Compound  Case  Method  Remark  Result
Mg_5 cluster on the clean distorted cubic TaN(100) surface  most stable configuration found, no reaction with the surface  GGA-PBEsol  the same calculation in r2SCAN+rVV10 missed its lab check; a larger cell may hold a lower, longer shape; a soft, vacancy-free slab, unlike the real crystal  energy released per atom when isolated adatoms aggregate into the cluster (positive if exothermic) 0.44 eV; E_detach (one atom to an isolated adatom) 0.58 eV; excess energy per atom relative to the bulk metal 0.04 eV; average energy per atom needed to remove all atoms of the cluster from the surface to vacuum as free atoms 1.68 eV; fragmentation energy, N → 3 + 2 atoms, both fragments adsorbed 0.47 eV
SiH3N(CH3)2 adsorbed on Si-terminated ZrSi2(021) (axes c < a < b)  -  rev-vdW-DF2  this method missed its lab check on binding energies  adsorption Gibbs free energy ΔG_ads(T, p) at T = 200 °C and p = 10 Pa, harmonic approximation 0.27 eV; adsorption Gibbs free energy ΔG_ads(T, p) at T = 300 °C and p = 10 Pa, harmonic approximation 0.57 eV; adsorption Gibbs free energy ΔG_ads(T, p) at T = 400 °C and p = 10 Pa, harmonic approximation 0.86 eV